{"compound": "Cd₃SnS₃Se", "space_group": "R3m, rhombohedral", "method": "PET-OMAD-S (machine-learned potential)", "B0 [GPa]": 69}